HSE12 run on Y2Zn2Al (P4/mbm), (100) surface, 6.9 Å film finished: theoretical bandgap = 0.00 eV
r2SCAN run on TiRhPtAu (I-4m2), (100) surface, 11.9 Å film finished: workfunction = 4.57 eV
GW (G₀W₀@r2SCAN) run on YClBr2 (C2/m), Te substituting for Br, 1 in 16 finished: theoretical energy of the lowest unoccupied state relative to the highest occupied state = 2.966 eV
r2SCAN+D3(BJ) run on (001) orthorhombic SrSnO3 surface (Pnma, no. 62), thickness t = 8.6 Å (remark: doubtful: it includes the strain energy of another functional's geometry) finished: γ_surf = 1.61 J/m^2
PBEsol run on Cd3HgS4 (Pm) finished: average volume per atom = 25.0 Å3/atom
HSE06 run on (100) LaRuFeP2 surface (I-4m2, no. 119), thickness t = 7.8 Å finished: density of states N(E) averaged over approximately EF ± 0.2 eV = 0.414 states/eV per atom
r2SCAN+SOC run on CaMg2Ir (Cmcm, no. 63), indium at the magnesium position (InMg), 1 out of 16 finished: density of states N(E) averaged over approximately EF ± 0.4 eV = 0.441 states/eV per atom
r2SCAN+SOC run on (110) MgHf2Zr surface (P4mm, no. 99), thickness t = 10.9 Å finished: workfunction = 3.80 eV
HSE06 run on (100) FeNi5Ga2 surface (I4/mmm, no. 139), thickness t = 5.5 Å finished: density of states N(E) averaged over approximately EF ± 0.2 eV = 0.238 states/eV per atom, spin polarisation near the Fermi level = 4.94 %, largest on-site spin moment = 3.398 Bohr magnetons
HSE06 run on (010) LiO3 surface (Imm2, no. 44), thickness t = 12.4 Å finished: workfunction = 6.74 eV
PBEsol run on RbSnBi (P63mc), Al substituting for Sn, 1 in 8 finished: substitution energy E_sub = 0.87 eV
r2SCAN run on Sn2O3, bismuth at the tin position (BiSn) (6-fold site) in a sheet, 1 out of 12 (remark: doubtful) finished: E_vac − E_VBM = 5.80 eV